First-principles data

BiCa3Ba3Sb2H3 (No. 155) by HSE -> enthalpy of formation -0.92 eV/atom
Pd2Sr2SbAs (No. 12) by GGA-PBEsol -> enthalpy of formation -0.92 eV/atom
Rh5Mg (No. 189) by r2SCAN+D3(BJ) -> enthalpy of formation -0.11 eV/atom
Ta3TiMo2 (P4/mmm) by MACE-MPA-0 (machine-learned potential) -> enthalpy of formation -0.11 eV/atom
ScLa2Cs3S6 (No. 8) by PET-MAD-S 1.6+D3(BJ) (machine-learned potential) -> enthalpy of formation -2.19 eV/atom
Bi2PbIn2 (No. 12) by HSE (remark: doubtful) -> enthalpy of formation 0.03 eV/atom
C3FN (P21/m) by r2SCAN+rVV10+SOC -> enthalpy of formation 0.42 eV/atom
Ga3B4Sb7 (No. 160) by PET-OMat-S (machine-learned potential) -> enthalpy of formation 0.32 eV/atom